Task: estimate the r2SCAN result for Ir4Al5 (space group I4/mmm).
Answer: crystal density 12.20 g/cc, formation energy with respect to competing phases 83 meV atom⁻¹, cohesive energy Ec 6.06 eV/atom and total DOS at the Fermi energy 0.35 per eV per atom

Q: What does r2SCAN give for byströmite (MgSb2O6)?
A: The crystal density is 5.99 g/cc, the formation energy with respect to competing phases is -139 meV atom⁻¹ and the cohesive energy Ec is 4.60 eV/atom.
In the lab, it shows a density of 5.7 g/cm³ (bystromite, natural mineral).

Task: estimate the r2SCAN result for Ac5RuS4 (space group C2/m).
Answer: crystal density 7.71 g/cc, formation energy with respect to competing phases 23 meV atom⁻¹, cohesive energy Ec 5.42 eV/atom and total DOS at the Fermi energy 0.58 per eV per atom

Q: What does r²SCAN+rVV10 give for MgNi4Zn5Ge2 (space group Imma)?
A: The crystal density is 7.71 g/cc, the formation energy with respect to competing phases is 23 meV atom⁻¹, the cohesive energy Ec is 3.41 eV/atom and the total DOS at the Fermi energy is 0.32 per eV per atom.

Task: estimate the r2SCAN result for YbBO3 (space group R-3c).
Answer: crystal density 6.75 g/cc and cohesive energy Ec 6.46 eV/atom

Task: estimate the r2SCAN result for SrLa3Al4O12 (space group Im-3m).
Answer: crystal density 6.14 g/cc, formation energy with respect to competing phases 18 meV atom⁻¹, cohesive energy Ec 6.53 eV/atom and total DOS at the Fermi energy 0.42 per eV per atom

Task: estimate the r2SCAN result for Sc2Os3Ga (space group P6_3/mmc).
Answer: crystal density 12.25 g/cc, formation energy with respect to competing phases 74 meV atom⁻¹, cohesive energy Ec 6.26 eV/atom and total DOS at the Fermi energy 1.03 per eV per atom

Task: estimate the r²SCANh result for Ca15Mg(SeO3)16 (space group P1).
Answer: crystal density 3.95 g/cc and formation energy with respect to competing phases 8 meV atom⁻¹

Q: What does r²SCAN+rVV10 give for Cu4Sc3Te6 (space group C2/m)?
A: The crystal density is 6.26 g/cc, the cohesive energy Ec is 4.13 eV/atom and the total DOS at the Fermi energy is 0.381 per eV per atom.

Task: estimate the r2SCAN result for NaLa2CoO6 (space group P21/c).
Answer: crystal density 6.12 g/cc, formation energy with respect to competing phases 31 meV atom⁻¹ and cohesive energy Ec 5.56 eV/atom

Q: What does r²SCAN+rVV10 give for Mg (space group P2/m)?
A: The crystal density is 1.64 g/cc, the formation energy with respect to competing phases is 60 meV atom⁻¹, the cohesive energy Ec is 1.76 eV/atom and the total DOS at the Fermi energy is 0.36 per eV per atom.
When Mg (hcp, P63/mmc) is measured, the density is 1.7 g/cm³ (293 K) and the cohesive energy is 146 kJ/mol (0 K).

Q: What does r2SCAN give for TiTaO4 (space group I4_1md)?
A: The crystal density is 7.16 g/cc, the formation energy with respect to competing phases is -10 meV atom⁻¹ and the cohesive energy Ec is 7.15 eV/atom.

Q: What does r2SCAN give for HfTaSiBO8 (space group I-4m2)?
A: The crystal density is 7.44 g/cc, the formation energy with respect to competing phases is 81 meV atom⁻¹ and the cohesive energy Ec is 7.10 eV/atom.

Task: estimate the r2SCAN result for Ti9O17 (space group Cm).
Answer: crystal density 3.98 g/cc, formation energy with respect to competing phases 37 meV atom⁻¹, cohesive energy Ec 6.74 eV/atom and total DOS at the Fermi energy 0.20 per eV per atom

Task: estimate the r2SCAN result for RuZnAl2 (space group Fm-3m).
Answer: crystal density 6.67 g/cc, cohesive energy Ec 4.04 eV/atom and total DOS at the Fermi energy 0.478 per eV per atom

Q: What does r²SCAN+U give for MgNiTi3O8 (space group R-3m)?
A: The crystal density is 3.99 g/cc and the formation energy with respect to competing phases is 141 meV atom⁻¹.